Calculated properties

Within DFT (PBE), ordered ZnS₀.₅Se₀.₅ in P3m1, no. 156 is found to have a ΔEf of -0.79 eV atom⁻¹.

Within DFT (PBE), Hf2WTi2N5 in Imm2 is found to have a ΔEf of -1.31 eV atom⁻¹.

Within DFT (PBEsol), the magnesium lanthanum bismuth oxide MgLa₂BiO₆ in R3̄, no. 148 is found to have a ΔEf of -2.59 eV atom⁻¹.

Within PW91, ScVPSb in P6₃mc, no. 186 is found to have a ΔEf of -0.81 eV atom⁻¹.

SnGe₂C in P6̄m2, no. 187 was studied in PET-OMAD-S (machine-learned potential), where its ΔEf equals 0.45 eV atom⁻¹.

Within rSCAN, WCrN in P4/nmm (remark: doubtful: it includes the strain energy of another functional's geometry) is found to have a ΔEf of -0.17 eV atom⁻¹.

Within PW91, Ta₃SbO₁₀ in P4mm, no. 99 (remark: doubtful: it includes the strain energy of another functional's geometry) is found to have a ΔEf of -2.34 eV atom⁻¹.

Mn4N in P-43m was studied in DFT (PBEsol) (remark: doubtful), where its ΔEf equals 0.12 eV atom⁻¹. Experimentally, Mn4N (ε, Pm-3m) has a formation enthalpy of -30.3 kcal/mol (298.15 K, combustion calorimetry).

VSiC₂ in P3m1, no. 156 was studied in DFT (PBEsol), where its ΔEf equals 0.11 eV atom⁻¹.

Within PBE+D3(BJ), Na₃AsSe₄ in P4̄2₁c, no. 114 (remark: doubtful: it includes the strain energy of another functional's geometry) is found to have a ΔEf of -0.75 eV atom⁻¹.

Within r2SCAN meta-GGA, ZrTi7Si8 in Pmmm is found to have a ΔEf of -0.52 eV atom⁻¹.

Within SevenNet-0 (machine-learned potential), NiCo2TiAl2 in P-4m2 is found to have a ΔEf of -0.04 eV atom⁻¹.

Within MACE-MPA-0 (machine-learned potential), ordered Cd₁.₅Mg₀.₅CuO₃ in P4mm, no. 99 (remark: doubtful: it includes the strain energy of another functional's geometry) is found to have a ΔEf of -0.95 eV atom⁻¹.

ordered AlAs₀.₂₅Sb₀.₇₅ in Amm2, no. 38 was studied in PET-MAD-S 1.6 (machine-learned potential), where its ΔEf equals -0.32 eV atom⁻¹.

Within PBE+D3, the lead mercury selenide PbHgSe₂ in R3m, no. 160 is found to have a ΔEf of -0.19 eV atom⁻¹.

WSeS in P6̄m2, no. 187 was studied in DFT-LDA (remark: doubtful: it includes the strain energy of another functional's geometry), where its ΔEf equals -0.80 eV atom⁻¹.

Within PET-OMat-S (machine-learned potential), Ta2NbMoP4 in Pm is found to have a ΔEf of -0.75 eV atom⁻¹.

Within r2SCAN meta-GGA, ordered Zr₀.₂₅Ti₀.₇₅Si in Pm, no. 6 is found to have a ΔEf of -0.82 eV atom⁻¹.

Within MACE-MPA-0 (machine-learned potential), the tantalum tungsten telluride TaWTe₄ in P6̄m2, no. 187 (remark: doubtful: it includes the strain energy of another functional's geometry) is found to have a ΔEf of -0.23 eV atom⁻¹.

ordered KO₃I₀.₅Br₀.₅ in Cm, no. 8 was studied in LAK (remark: doubtful: it includes the strain energy of another functional's geometry), where its ΔEf equals -0.98 eV atom⁻¹.

Within MACE-MPA-0 (machine-learned potential), PrBi₂O₄I in P4/mmm, no. 123 is found to have a ΔEf of -2.04 eV atom⁻¹.

Within PET-OMat-S (machine-learned potential), the titanium arsenide TiAs in F4̄3m, no. 216 is found to have a ΔEf of -0.27 eV atom⁻¹. When TiAs (P63/mmc) is measured, the formation enthalpy is -149.7 kJ/mol.

Within DFT (PBE), ordered CdSe₀.₅Te₀.₅ in R3m, no. 160 is found to have a ΔEf of -0.53 eV atom⁻¹.

Within MACE-MPA-0 (machine-learned potential), Ba₂LaCu₂TlO₇ in Pmm2, no. 25 is found to have a ΔEf of -1.96 eV atom⁻¹.